Calculated properties

* orthorhombic GeCr₂O₄ (I2₁2₁2₁): PBE+U ΔHf -2.02 eV atom⁻¹
* trigonal GaAl₂PAs₂ (P3m1), +0.75% isotropic strain within the (0001) plane: GFN1-xTB (tight binding) E_strain 1.123 meV atom⁻¹, mean biaxial stress (tension positive) 1.032 GPa
* NiAs-type MnSe (P63/mmc), -2% biaxial strain in the (0001) plane: DFT (PBE) magnetic moment per atom 0.00 Bohr magnetons per atom
* RbKSn2O3 (R-3m), -1% biaxial strain in the (0001) plane: DFT (PBE) E_strain 1.394 meV atom⁻¹, mean biaxial stress (tension positive) -0.952 GPa
* hexagonal LiScS₂ (P6̄m2): DFT (PBEsol) lowest zone-center optical phonon frequency (negative if imaginary) 126.9 cm^-1
* trigonal Co₉Cu₅ (P3m1): MEAM (force field) mean atomic volume 11.4 Å3/atom
* monoclinic PbGeSiO₆ (P2), at the lattice parameters of SnGeSiO₆: r2SCAN meta-GGA conduction-band effective mass 0.68 m_0
* rhombohedral Pd₃Au₃In₂ (R3̄m): MACE-MPA-0 (machine-learned potential) ΔHf -0.28 eV atom⁻¹
* orthorhombic Ca₂BiNbO₆ (Amm2): r²SCAN+rVV10 mean atomic volume 20.6 Å3/atom
* Be15Nb6Ni8 (Fm-3m): DFT (PBE) unit cell dimension a 10.71 Å; vs lab value: a = 10.73 Å (G phase, Mg6Cu16Si7 type)
* MoO3-II (P21/m): optB88-vdW (remark: doubtful: it includes the strain energy of another functional's geometry) ΔHf -2.18 eV atom⁻¹; vs lab value: MoO3 (Pnma): formation enthalpy -180 kcal/mol
* rhombohedral In₄AlP₂Sb₃ (R3m): DFT (PBEsol) mean atomic volume 30.2 Å3/atom